Simulation summary

PBEsol on HSE06 geometries gives the La_Zr–Y_Hf pair in ordered Hf0.5Zr0.5O2 [Pc] (polar orthorhombic phase, Hf and Zr in alternate (001) planes, charge -1, spin 1/2, about C1 symmetry) (remark: this charge is never the stable one) a net spin on all the Hf atoms of 0.00 electrons, a net spin on all the La atoms of 0.03 electrons, a net spin on all the O atoms of 0.98 electrons, a net spin on all the Y atoms of 0.00 electrons and a net spin on all the Zr atoms of -0.01 electrons. r2SCAN on HSE06 geometries gives the N_O–Li_i pair in m-HfO2 (charge -1, spin 1/2, on the O site with 4 Hf at a mean 2.20 Å, about C1 symmetry) (remark: this charge is never the stable one) a net spin on all the Hf atoms of 0.55 electrons, a net spin on all the Li atoms of 0.15 electrons, a net spin on all the N atoms of 0.00 electrons and a net spin on all the O atoms of 0.30 electrons.